First-principles data

According to HSE06, a sulfur substitutional on phosphorus (S$_{P}$) (8-fold site) in WP$_2$ (tungsten phosphide) (space group C2/m, no. 12) (1 out of 24) has an average DOS within approximately ±0.4 eV of the Fermi level of 0.188 states/eV per atom.

According to LDA, the (110) face of Co$_4$Ga$_3$Ge (cobalt gallium germanide) (space group P4/mmm, no. 123) (10.0 Å thick film) has a calculated energy band gap of 0.00 eV.

At the r2SCAN level, a (111)-oriented Cs$_2$PoAt$_6$ surface (space group Fm-3m, no. 225) (6.9 Å thick film) shows a surface formation energy of 0.07 J m-2.

According to AM05, a neutral native thallium interstitial (Tl$_{i}$) in Na$_2$AgTlF$_6$ (sodium silver thallium fluoride) (space group R3, no. 146) (simulation box of 30 atoms) (remark: doubtful) has a total spin moment m$_s$ of the cell of 0.117 μ_B and a highest spin moment of any atom of 0.048 μ_B.

At the HSE06 level, a niobium substitutional on titanium (Nb$_{Ti}$) (site 2 of 2) in Ba$_2$LaTi$_3$O$_9$ (barium lanthanum titanium oxide) (space group P2/m, no. 10) (1 out of 6) shows a ΔE$_{sub}$ of 2.02 eV.

According to r2SCAN, neutral phosphorus on the iron site (P$_{Fe}$) (11-fold site) in ZrFe$_6$P$_4$ (zirconium iron phosphide) (space group P-6m2, no. 187) (simulation box of 33 atoms) has an average DOS within approximately ±0.4 eV of the Fermi level of 0.492 states/eV per atom.

At the PBEsol level, a neutral bromine vacancy defect (v$_{Br}$) (next to 1 Ca and 2 Pb) in a sheet of CaPb$_2$Br$_6$ (calcium lead bromide) (simulation box of 27 atoms) (remark: doubtful) shows an E$_{vac}$ − E$_{CBM}$ of 4.35 eV.

At the rev-vdW-DF2 level, the (11-20) surface of ScO (space group R-3m) (13.1 Å film) shows an electron work function of 2.95 eV.

At the HSEsol level, LaY3Lu4O12 (space group Pm) shows a median of the energy distribution of optical transitions of 10.34 eV.

At the PBEsol level, a gold substitutional on copper (Au$_{Cu}$) in Ti$_3$Co$_2$Cu$_3$ intermetallic (space group P-62m, no. 189) (1 out of 9) shows an average DOS within approximately ±0.4 eV of the Fermi level of 0.707 states/eV per atom.

At the LDA level, the (11-20) surface of KBiSSe (space group R3m) (10.4 Å film) shows a valence band maximum below the vacuum level of 4.71 eV.

At the r2SCAN level, the (11-20) face of SrMg$_2$Rh intermetallic (space group R3m, no. 160) (4.6 Å thick film) shows an electron work function of 3.13 eV.

According to mBEEF, a (110)-oriented slab of FrTlCl$_3$ (francium thallium chloride) (with a thickness of about 8 Å) has a calculated energy band gap of 2.18 eV.

At the r2SCAN level, neutral molybdenum on the antimony site (Mo$_{Sb}$) in HfMoSb (hafnium molybdenum antimonide) (space group I4/mmm, no. 139) (simulation box of 30 atoms) shows an average outward relaxation of the first-neighbor shell around the defect of -0.022 Å and a maximum host-atom displacement of 0.162 Å.

At the LDA level, A15 V3Pt (space group Pm-3n) shows an average DOS within approximately ±0.4 eV of the Fermi level of 1.266 states/eV per atom.

At the SCAN+rVV10 level, the (001) face of Rb$_4$KF$_5$ (rubidium potassium fluoride) (space group I4/m, no. 87) (11.1 Å thick film) shows a calculated min. direct gap of 5.685 eV.